Compound  Symmetry  System  Functional  Remark  Result
trigonal Hf<sub>3</sub>TaS<sub>7</sub>Se  #156  -  r2SCAN+D3(BJ)  -  unit-cell edge length a 3.579 Å; unit-cell parameter c 23.70 Å
tetragonal Zr-Ir-In compound ZrIr<sub>2</sub>In  #139  (100) slab, 8.6 Å thick film  HSE12s+SOC  -  calculated VBM–CBM gap 0.00 eV
hexagonal VW<sub>2</sub>CN<sub>2</sub>  #187  (11-20) slab, 4.3 Å thick film  PBEsol  -  DOS within ~0.2 eV of E<sub>F</sub> 0.826 states/eV per atom
LaYGa2Al2  P-3m1  neutral La interstitial, 24-atom cell  r2SCAN+D3(BJ)  -  DOS within ~0.4 eV of E<sub>F</sub> 0.382 states/eV per atom
trigonal Fe-Co-Ni compound Fe<sub>3</sub>Co<sub>2</sub>Ni  #156  (11-20) slab, 3.7 Å thick film  HSE06  not the ground state; doubtful  workfunction 3.65 eV
YNi2CuGa4  R-3m  -  vdW-DF2  -  DOS within ~0.2 eV of E<sub>F</sub> 0.443 states/eV per atom
tetragonal Zr-Au compound Zr<sub>3</sub>Au  #123  (110) slab, 4.5 Å thick film  r2SCAN+SOC  -  surface energy per unit area 1.61 J/m^2
hexagonal Ca-Sn compound Ca<sub>3</sub>Sn  #176  -  PET-OMat-S (machine-learned potential)  -  formation energy per atom -0.46 eV atom⁻¹
Ta2WMo5N8  P3m1  Bi substituting for Mo (site 2 of 5), 5% Bi  r2SCAN+rVV10  -  DOS within ~0.4 eV of E<sub>F</sub> 0.373 states/eV per atom
hexagonal MoP  -  Zn substituting for Mo, 1/27 substitution  vdW-DF-cx  -  DOS within ~0.4 eV of E<sub>F</sub> 0.411 states/eV per atom
trigonal Ti-Mo compound TiMo<sub>2</sub>  #164  (0001) slab, 8.3 Å thick film  r2SCAN+rVV10+SOC  -  DOS within ~0.2 eV of E<sub>F</sub> 1.024 states/eV per atom
monoclinic Sc<sub>4</sub>N<sub>2</sub>Se<sub>3</sub>  #12  -  PBEsol  -  average volume per atom 18.5 Å³/atom